Simulation summary

gas-phase adduct of RhF6 with CH3CH2OH preceding protonolysis to Rh(CH3CH2O)F5 and HF, S = 3/2; ωB97M-V//ωB97X-D3(BJ) (remark: not checked against measurements); enthalpy relative to the separated reactants at 298 K: -166.9 kJ mol⁻¹
gas-phase adduct of In(CH3)2F with HF preceding protonolysis to In(CH3)F2 and CH4, spin-zero state; PBE0-D3(BJ)//ωB97X-D3(BJ) (remark: not checked against measurements); enthalpy relative to the separated reactants at 298 K: -69.3 kJ mol⁻¹
the reactant complex of the gas-phase oxygen transfer Rh(hfac)(CO) + N2O → RhO(hfac)(CO) + N2, singlet; hfac: hexafluoroacetylacetonate; PBE0-D3(BJ)//ωB97X-D3(BJ) (remark: not checked against measurements); enthalpy relative to the separated reactants at 298 K: -106.7 kJ mol⁻¹
pre-reaction complex of the gas-phase ligand exchange WH2Cl3 + AlH3 → WH3Cl2 + AlH2Cl, spin-1/2 state; ωB97M-V//ωB97X-D3(BJ) (remark: not checked against measurements; a structure keeps a stray imaginary mode; strong spin-orbit coupling is left out); enthalpy relative to the separated reactants at 298 K: -113.7 kJ mol⁻¹
intermediate species in the vapor-phase ligand exchange of HfF4 with SnCl4 producing HfClF3 and SnCl3F, 2S+1 = 1, both reactant-side and product-side bonds present; PBE0-D3(BJ)//ωB97X-D3(BJ) (remark: not checked against measurements); enthalpy relative to the separated reactants at 298 K: -24.4 kJ mol⁻¹
the reactant complex of the gas-phase abstraction Nb(CH3O)5 + OH → Nb(CH3O)4(HCHO) + H2O, doublet; ωB97M-V//ωB97X-D3(BJ) (remark: not checked against measurements); enthalpy relative to the separated reactants at 298 K: -90.2 kJ mol⁻¹
encounter complex of HfI4 and CH3C(O)OH in the gas-phase protolysis yielding Hf(CH3C(O)O)I3 and HI, spin-zero state; PBE0-D3(BJ)//ωB97X-D3(BJ) (remark: not checked against measurements); enthalpy relative to the separated reactants at 298 K: -80.9 kJ mol⁻¹
gas-phase adduct of Ta(CH3)3Cl2 with CH3CH2OH preceding protonolysis to Ta(CH3CH2O)(CH3)3Cl and HCl, spin-zero state; r²SCAN-D4//ωB97X-D3(BJ) (remark: not checked against measurements); enthalpy relative to the separated reactants at 298 K: -31.2 kJ mol⁻¹
the reactant complex of the gas-phase ligand exchange Ti(CH3)2Cp2 + AlCl3 → Ti(CH3)Cp2Cl + Al(CH3)Cl2, singlet; ωB97M-V//ωB97X-D3(BJ) (remark: not checked against measurements); enthalpy relative to the separated reactants at 298 K: -92.0 kJ mol⁻¹
the reactant complex of the gas-phase ligand exchange Mo((CH3)3CN)2Cl2 + SiH3N(CH3)2 → Mo((CH3)3CN)2(N(CH3)2)Cl + SiH3Cl, singlet; PW6B95-D3(BJ)//ωB97X-D3(BJ) (remark: not checked against measurements); enthalpy relative to the separated reactants at 298 K: -50.1 kJ mol⁻¹
reactant complex (RC) of Ir(Me-amd)(CO) + CH3OH → IrH(Me-amd)(CH3O)(CO), a gas-phase oxidative addition, singlet; Me-amd: N,N'-dimethylacetamidinate; ωB97M-V//ωB97X-D3(BJ) (remark: not checked against measurements); enthalpy relative to the separated reactants at 298 K: -113.0 kJ mol⁻¹
reactant complex of the gas-phase oxidative addition NbCp(CO)3 + CH3OH → NbH(CH3O)Cp(CO)3, spin-zero state; PBE0-D3(BJ)//ωB97X-D3(BJ) (remark: not checked against measurements); enthalpy relative to the separated reactants at 298 K: -93.7 kJ mol⁻¹